DFT results

[r2SCAN+U] CuV6O15 (P1): magnetisation = 0.044 T, spin polarisation at Fermi level = 100 %
[r²SCAN] Na2RhO3 (C2/m): magnetisation = 0.18 T, spin polarisation at Fermi level = -100 %
[r²SCAN] Ca2GdTaO6 (Pc): magnetisation = 0.62 T
[r²SCAN] Na5UO6 (C2/m): magnetisation = 0.075 T
[r²SCAN] BaSr3Ag (Cm): magnetisation = 0.018 T, spin polarisation at Fermi level = -3 %
[r²SCAN] Ni2Pt (P1): magnetisation = 0.61 T, spin polarisation at Fermi level = -66 %
[r²SCAN] Ta2FeCoRh2Zn2 (P-4m2): magnetisation = 0.025 T, spin polarisation at Fermi level = 4 %
[r²SCAN] La6Au2S (P2_1/c): magnetisation = 0.060 T, spin polarisation at Fermi level = 5 %
[r²SCAN] Ti2Ni9Zn (P4/mmm): magnetisation = 0.12 T, spin polarisation at Fermi level = -73 %
[r2SCAN+rVV10] ordered La4Sb1.5P1.5 (C2): magnetisation = 0.017 T, spin polarisation at Fermi level = -5 %
[r²SCAN] RhPd4Pt5 (P4/mmm): magnetisation = 0.28 T, spin polarisation at Fermi level = -8 %
[r²SCAN] CeIr3Si2 (Imma): magnetisation = 0.097 T, spin polarisation at Fermi level = 66 %
[r²SCAN] LiYb(CN2)2 (Pbcn): magnetisation = 0.12 T
[r²SCAN] KLi4Ag3F12 (Im-3): magnetisation = 0.10 T, spin polarisation at Fermi level = 100 %
[r²SCAN] Zr6CoZn (I4/mmm): magnetisation = 0.081 T, spin polarisation at Fermi level = 7 %
[r²SCAN] TiCo4Ir (F-43m): magnetisation = 1.11 T, spin polarisation at Fermi level = -16 %